Simulation summary

CaAl4S7 (Pmn21), interstitial Al by r²SCAN with HSE06 band edges (remark: further charges may be stable) => trap level Et − Ev (+3/+2) 0.90 eV, trap depth Ec − Et (+3/+2) 3.62 eV, trap level Et − Ev (+2/+1) 2.26 eV, trap depth Ec − Et (+2/+1) 2.26 eV, trap level Et − Ev (+1/−1) 3.78 eV, trap depth Ec − Et (+1/−1) 0.74 eV
tetragonal AgCd2InSe4 (I-42m), Mg atom occupying an In lattice site (Mg_In) by DFT-HSE06 => trap level Et − Ev (0/−1) 0.07 eV, trap depth Ec − Et (0/−1) 1.13 eV
CaZr(SO4)3 (R3c), O vacancy, site 18b at 0.03 0.21 0.56 by r²SCAN with HSE06 band edges (remark: further charges may be stable) => trap level Et − Ev (+1/0) 1.70 eV, trap depth Ec − Et (+1/0) 4.20 eV
rhombohedral CaAl2O(BO3)2 (R-3c), F atom occupying an O lattice site (F_O), site 6a at 0 0 0.25 by r²SCAN with HSE06 band edges => trap level Et − Ev (+1/−1) 5.31 eV, trap depth Ec − Et (+1/−1) 1.27 eV
zinc-blende indium phosphide, Se atom occupying a P lattice site complexed with a Si atom occupying an In lattice site (Se_P–Si_In) by DFT-r2SCAN (remark: at or just beyond a band edge in HSE06) => trap level Et − Ev (+2/0) 1.10 eV
tetragonal BiIn2Se4 (P4/nnc), interstitial H atom (H_i) by DD-RSH-CAM => trap level Et − Ev (+1/0) 1.62 eV, trap depth Ec − Et (+1/0) 0.89 eV, trap level Et − Ev (0/−1) 1.88 eV, trap depth Ec − Et (0/−1) 0.64 eV
tetragonal KNaLaNbO5 (P4/nmm), O-site vacancy (V_O), site 8j at 0.02 0.02 0.68 by DFT-HSE06 (remark: further charges may be stable) => trap level Et − Ev (+2/+1) 3.61 eV, trap depth Ec − Et (+2/+1) 1.46 eV, trap level Et − Ev (+1/0) 3.95 eV, trap depth Ec − Et (+1/0) 1.12 eV
Pb2ZrTiO6 (R3m), Mo on Ti's site by r²SCAN with HSE06 band edges => trap level Et − Ev (+2/+1) 2.36 eV, trap depth Ec − Et (+2/+1) 1.53 eV, trap level Et − Ev (+1/0) 2.63 eV, trap depth Ec − Et (+1/0) 1.25 eV, trap level Et − Ev (0/−1) 2.81 eV, trap depth Ec − Et (0/−1) 1.07 eV
ScSb3Te6 (R-3m), interstitial Te by DD-RSH-CAM (remark: further charges may be stable) => trap level Et − Ev (+4/0) 0.21 eV, trap depth Ec − Et (+4/0) 0.73 eV
Mg3ZnO4 (Cmmm), Al on Zn's site by r²SCAN with HSE06 band edges => trap level Et − Ev (+1/0) 5.26 eV, trap depth Ec − Et (+1/0) 0.03 eV
wurtzite zinc oxide (P63mc), In atom occupying a Zn lattice site complexed with an interstitial H atom (In_Zn–H_i) by DFT-r2SCAN => trap level Et − Ev (+2/0) 1.44 eV
hexagonal BaAgAs (P63/mmc), interstitial Ag (Ag_i) by r²SCAN+rVV10 with HSE06 band edges (remark: further charges may be stable) => trap level Et − Ev (+1/−1) 0.39 eV, trap depth Ec − Et (+1/−1) 0.30 eV
monoclinic hafnium oxide (P21/c), W atom occupying a Hf lattice site complexed with an O-site vacancy (W_Hf–V_O) by PBE0 => trap level Et − Ev (+4/+3) 2.60 eV, trap level Et − Ev (+3/+2) 3.52 eV, trap level Et − Ev (+2/+1) 3.63 eV, trap level Et − Ev (+1/0) 4.12 eV, trap level Et − Ev (0/−1) 5.05 eV, trap level Et − Ev (−1/−2) 5.25 eV
monoclinic Na3NdSc2Te6 (C2/m), Nd on the Na site (Nd_Na), site 2a at 0 0 0 by r²SCAN+rVV10 with HSE06 band edges (remark: further charges may be stable; 4f levels left out) => trap level Et − Ev (+2/+1) 1.40 eV, trap depth Ec − Et (+2/+1) 0.12 eV, trap level Et − Ev (+1/0) 1.49 eV, trap depth Ec − Et (+1/0) 0.03 eV
triclinic Lu5GaS9 (P-1), Ga on the S site (Ga_S), site 2i at 0.35 0.68 0.28 by r²SCAN with HSE06 band edges => trap level Et − Ev (+3/+2) 0.95 eV, trap depth Ec − Et (+3/+2) 1.81 eV, trap level Et − Ev (+2/+1) 1.31 eV, trap depth Ec − Et (+2/+1) 1.45 eV
Mg2NF (I41/amd), F vacancy by r²SCAN with HSE06 band edges => trap level Et − Ev (+1/0) 2.29 eV, trap depth Ec − Et (+1/0) 1.31 eV, trap level Et − Ev (0/−1) 3.17 eV, trap depth Ec − Et (0/−1) 0.43 eV